DFT results

hybrid DFT (HSE06) predicts that the Al–Si complex (AlY–SiY) in C-type yttrium oxide (in its lowest form at each charge) (remark: not checked against measurements) has a relaxation volume (charge +1, Fermi level at the valence band top) of -25.2 Å³, a relaxation volume (charge +1, Fermi level at the conduction band bottom) of -20.6 Å³, a slope of the formation energy with tensile biaxial strain in the (001) plane (charge +1, Fermi level at the valence band top, minimum over orientations) of 183 meV/%, a slope of the formation energy with tensile biaxial strain in the (001) plane (charge +1, Fermi level at the valence band top, maximum over orientations) of 347 meV/%, a slope of the formation energy with tensile strain under uniaxial stress along [110] (charge +1, Fermi level at the valence band top, minimum over orientations) of 23 meV/% and a slope of the formation energy with tensile strain under uniaxial stress along [110] (charge +1, Fermi level at the valence band top, maximum over orientations) of 187 meV/%.
hybrid DFT (HSE06) predicts that a Cu interstitial defect (Cu_i) in sinoite (disilicon dinitride oxide) (in the lowest form on its migration path) (remark: not checked against measurements) has a relaxation volume (charge 0) of 5.8 Å³.
HSEsol gives the Al–F complex (AlGe–FO) in α-quartz germanium dioxide [P3121, No. 152] (in its lowest form at each charge) (remark: not checked against measurements) a relaxation volume (charge 0) of 4.5 Å³, a slope of the formation energy with tensile biaxial strain in the (001) plane (charge 0) of -17 meV/%, a slope of the formation energy with tensile strain under uniaxial stress along [100] (charge 0, minimum over orientations) of -20 meV/% and a slope of the formation energy with tensile strain under uniaxial stress along [100] (charge 0, maximum over orientations) of 5 meV/%.
DFT (r2SCAN) predicts that an Ar interstitial defect (Ar_i) in Al3Ni2 [P-3m1, No. 164] (most stable site, Ar next to 4 Al and 1 Ni, host Al/Ni displaced off the lattice sites) (remark: rough, from a coarse k-mesh) has a relaxation volume of 19.6 Å³.
DFT (r2SCAN) gives the O–vacancy complex (O_i–V_Lu) in Al3Lu [Pm-3m, No. 221] a relaxation volume (216-site supercell) of 0.9 Å³, a distance from the defect atom to the nearest Al atom of 1.79 Å, a distance from the O defect atom to the center of the vacant site of 1.92 Å and a Bader charge of the O defect atom of -1.85 e.
DFT (r2SCAN) predicts that the N–vacancy complex (N_i–V_Zr) in dizirconium silicide [I4/mcm, No. 140] has a relaxation volume (192-site supercell) of 2.4 Å³, a distance from the defect atom to the nearest Zr atom of 2.05 Å and a distance from the N defect atom to the center of the vacant site of 1.85 Å.
hybrid DFT (HSE06) predicts that the Al–Nb complex (AlSn–NbSn) in rutile tin dioxide [P42/mnm, No. 136] (in its lowest form at each charge) (remark: not checked against measurements) has a relaxation volume (charge 0) of -10.0 Å³, a slope of the formation energy with tensile biaxial strain in the (001) plane (charge 0) of 105 meV/% and a slope of the formation energy with tensile strain under uniaxial stress along [100] (charge 0) of 22 meV/%.
DFT (r2SCAN) predicts that the Zn–H complex (Zn_Ga–H_i) in monoclinic gallium oxide (in its lowest form at each charge) (remark: not checked against measurements) has a relaxation volume (charge 0) of 4.7 Å³, a slope of the formation energy with tensile biaxial strain in the (001) plane (charge 0) of -48 meV/% and a slope of the formation energy with tensile strain under uniaxial stress along [100] (charge 0) of -17 meV/%.
HSEsol predicts that the F–Li complex (FO–LiBe) in α-beryllium oxide (in its lowest form at each charge) (remark: the pair may not be bound; not checked against measurements) has a relaxation volume (charge -2, Fermi level at the valence band top) of 14.1 Å³, a relaxation volume (charge -2, Fermi level at the conduction band bottom) of -1.8 Å³, a slope of the formation energy with tensile biaxial strain in the (001) plane (charge -2, Fermi level at the valence band top) of -375 meV/%, a slope of the formation energy with tensile strain under uniaxial stress along [100] (charge -2, Fermi level at the valence band top, minimum over orientations) of -160 meV/% and a slope of the formation energy with tensile strain under uniaxial stress along [100] (charge -2, Fermi level at the valence band top, maximum over orientations) of -102 meV/%.
HSEsol gives the Mg–Y complex (MgAl–YAl) in α-alumina [R-3c, No. 167] (in its lowest form at each charge) (remark: not checked against measurements) a relaxation volume (charge -1, Fermi level at the valence band top) of 17.5 Å³, a relaxation volume (charge -1, Fermi level at the conduction band bottom) of 9.5 Å³, a slope of the formation energy with tensile biaxial strain in the (001) plane (charge -1, Fermi level at the valence band top) of -619 meV/%, a slope of the formation energy with tensile strain under uniaxial stress along [100] (charge -1, Fermi level at the valence band top, minimum over orientations) of -233 meV/% and a slope of the formation energy with tensile strain under uniaxial stress along [100] (charge -1, Fermi level at the valence band top, maximum over orientations) of -204 meV/%.
DFT (r2SCAN) predicts that the Bi–Se complex (BiSi–SeSi) in diamond cubic silicon (in its lowest form at each charge) has a relaxation volume (charge 0) of 18.2 Å³, a slope of the formation energy with tensile biaxial strain in the (001) plane (charge 0) of -139 meV/%, a slope of the formation energy with tensile strain under uniaxial stress along [110] (charge 0, minimum over orientations) of -90 meV/% and a slope of the formation energy with tensile strain under uniaxial stress along [110] (charge 0, maximum over orientations) of -41 meV/%.
RPBE predicts that Ga on Fe's site in bcc Fe [Im-3m] (remark: this method missed its lab check) has a relaxation volume of 5.1 Å³, a slope of the formation energy with tensile biaxial strain in the (110) plane of -63 meV/% and a slope of the formation energy with tensile strain under uniaxial stress along [100] of -17 meV/%.